{"compound": "an O dangling bond (backed by one Si) near the interface of SiO2 on Si(110)", "system": "5.7 Å into the amorphous SiO2 from interface 1, total charge 0, reaction: O-H + H′2 → O-H′ + HH′", "method": "DFT (r2SCAN)", "remark": "one path at one site in one model; the same calculation in HSE06 missed its lab check", "IS energy vs. isolated neutral passivated site + H2(g) [eV]": 0.03, "energy of the transition state with respect to a lone neutral passivated site and a free H2 molecule [eV]": 2.76, "final-state energy relative to the isolated neutral passivated site and gas-phase H2 [eV]": 0.03}
{"compound": "N dangling bond with two Si back-bond partners near the nitrided SiO2 on Si0.75Ge0.25(110) interface, the Si0.75Ge0.25 strained to Si", "system": "0.3 Å into the amorphous SiO2 from interface 2, total charge 0, reaction: N-H + H′2 → N-H′ + HH′", "method": "HISS", "remark": "one path at one site in one model; the same calculation in HSE06 missed its lab check", "IS energy vs. isolated neutral passivated site + H2(g) [eV]": 0.31, "energy of the transition state with respect to a lone neutral passivated site and a free H2 molecule [eV]": 3.67, "final-state energy relative to the isolated neutral passivated site and gas-phase H2 [eV]": 0.31}